- Si0.933Ta0.067C [F-43m], random-alloy phase: HSE06 computed band gap 0.50 eV
- Y0.75In1.25O3 [Ia-3], random-alloy phase: HSE06 computed band gap 3.53 eV